Computed values

According to r2SCAN, SrPdH3 (space group Pm-3m) has a mean Bader basin volume (Sr) of 17.4 Å³, a mean Bader basin volume (Pd) of 19.3 Å³ and a mean Bader basin volume (H) of 6.4 Å³. According to r2SCAN+U, KMnCl3 (potassium manganese chloride) (space group Pnma) has an electrons per atom (filled shells, K 3p) of 6.0, a band centre from the valence band top (filled shells, K 3p) of -11.58 eV, an electrons per atom (filled shells, Mn 3d) of 5.2, a band centre from the valence band top (filled shells, Mn 3d) of -2.43 eV, an electrons per atom (filled shells, Cl 3p) of 5.7 and a band centre from the valence band top (filled shells, Cl 3p) of -1.70 eV.